Simulation summary

initially bare amorphous Al2O3 slab with 5.4 O/nm² removed and 2 Cl added in place of each, reaction O(surface) + Cl2(g) → 2 Cl(surface) + 1/2 O2(g), 1.11 nm^2 surface supercell by r2SCAN+rVV10 (remark: not checked against measurements; a rebuilt layer, which a real surface needn't reach; one patch of a glass that a learned potential made) => average reaction energy from zero to this coverage -0.31 eV
diamond cubic Si, (Zn_{Si} + Cr_{i}) complex, charge -1, spin 5/2, about C3v symmetry, nucleus: Si with 4 Si at 2.36 to 2.41 Å and 1 Cr at 2.77 Å, 2.77 Å from the atom with the most spin, mean of 3 alike by r2SCAN on HSE06 geometries => N↑ − N↓ in the atom's Voronoi cell 0.057 electrons
ligand-exchange channel of the gas-phase Ga(C2H5)3 + SiH3N(CH3)2 reaction leading to Ga(N(CH3)2)(C2H5)2 + SiH3CH2CH3 by transition-state theory with Eckart tunneling on PBE0-D3(BJ)//ωB97X-D3(BJ) (remark: not checked against measurements) => log₁₀[k_∞(100 °C)/(cm³ molec⁻¹ s⁻¹)] -24.2, log₁₀[k_∞(200 °C)/(cm³ molec⁻¹ s⁻¹)] -22.6, log₁₀[k_∞(300 °C)/(cm³ molec⁻¹ s⁻¹)] -21.5, log₁₀[k_∞(400 °C)/(cm³ molec⁻¹ s⁻¹)] -20.7
ordered ZnSe0.25S0.75 (P-43m, #215), Bi_{S} center, ordered phase of the alloy, optimal growth conditions for incorporation, chemical potentials of 0 eV (Bi) and -1.97 eV (S) relative to their elemental references by r2SCAN with HSE06 band edges (remark: an unsure finite-size correction; not checked against measurements) => formation energy (charge +5, Fermi level at VBM) 0.19 eV, formation energy (charge +4, Fermi level at VBM) 0.42 eV
antiferrodistortive SrTiO3, Cd_{Ti} center, total magnetic moment 1 μB for q = -1 and 0 μB for q = -2 by DD-r2SCAN + one-dimensional multiphonon theory with HSE06 coupling (remark: one charge is never the lowest (negative U); depends on the cell's size; may include a distortion of the host itself; from an extrapolated curve; other routes probably dominate; such values missed their lab check badly, and real capture can be far faster) => direct non-radiative multiphonon capture cross-section for holes at 300 K, defect initially in charge state -2 1.5e-16 cm²
α-cristobalite SiO2(101) with 4.9 NH2 per nm², etch step (*O)3SiF + HF(g) + H2O(g) → (*O)2SiF2 + *OH + H2O(g) (HF breaking the Si-O back bond, with H2O as the proton's relay), 1.63 nm² cell by HSE06-D3(BJ)//r2SCAN+rVV10 with a ωB97M-V cluster correction (remark: not checked against measurements; a proton is already shared or passed in the adsorbed state; other bonds change too; the surface is metastable, as it has a lower form) => E_coads (both molecules before reaction, negative when bound) -1.10 eV
monoclinic HfO2 (P21/c, #14), (H_{i} + O_{i}) complex, spin magnetic moments of 1 and 0 μB in charge states +2 and +1, respectively, metastable in charge state +1 by DFT-r2SCAN (remark: the pair isn't bound at some charges; one vibration describes it poorly; one charge is only metastable; from an extrapolated curve; such values missed their lab check) => HR factor, q = +2, starting at the q = +1 geometry 37
diffusive transport of hydrogen along the Σ5[001](310) symmetric tilt GB in molybdenum (bcc) by DFT-r2SCAN (remark: this method missed its lab check) => energy barrier for interstitial hydrogen migration parallel to [001] 0.41 eV, energy barrier for interstitial hydrogen migration parallel to [1-30] 0.45 eV
reaction Ir(CH2CHCHCH2)(Cp)* + O* → Ir(cyclo[CCHCHCHCH])(CH2CHCHCH2)* + OH* on Ir(100) by rev-vdW-DF2 => d(C–H) at the transition state for the bond being cleaved 1.36 Å, forming H-O bond distance at the TS 1.45 Å, magnitude of the imaginary vibrational wavenumber at the saddle point, slab kept rigid 994 1/cm, Q_ads^TS (Bader, net) -0.55 e, ZPE correction to E_a,fwd -0.14 eV
isolated slab with 6 metal-atom layers built from bulk P21/c ZrO2 in the (-111) orientation, unterminated, 1 Al on Zr sites and 1 F on O sites per 44 Å² cell, dopants in the surface cation layer by LDA on r2SCAN+rVV10 geometries (remark: not checked against measurements) => Al solution energy with corundum Al2O3 and HF as sources and monoclinic ZrO2 and H2O as sinks -0.495 eV per Al, dopant-induced shift in the vacuum-level step ΔE_vac (dopant side minus far side) 0.01 eV
amorphous 10:1:1 indium-gallium-zinc oxide, Zn atom (bonded to 5 O; to 4 O without the defect; 2.48 Å from the defect) at interstitial H (charge +1; as a hydroxyl; nearest metals Zn at 2.5 Å, In at 2.8 Å, In at 2.9 Å, In at 2.9 Å and In at 3.0 Å) by DFT-r2SCAN (remark: not checked against measurements; a learned potential made the glass; without the cell's charged background, about 0.2 eV higher per unit of positive charge; with the core hole its sign may differ) => Zn 1s XPS binding energy shift (initial-state approximation) referenced to the mean of all Zn sites in the defect-free film -0.06 eV, initial-state chemical shift of the Zn 1s XPS binding energy from the same atom's defect-free value -0.09 eV
TaN (P-6m2), (11-20) surface, WC-type structure, 16.1 Å slab, with a stepped cut in a cell of 2.88 × 10.17 Å, on one of the slab's two faces, for the Ta atom 1.78 Å below the outermost atom by DFT-r2SCAN (remark: r2SCAN probably overstates the clean faces' magnetism) => Bader charge 0.91 e, minimum Ta-N distance 1.981 Å, atomic magnetic moment 0.00 μB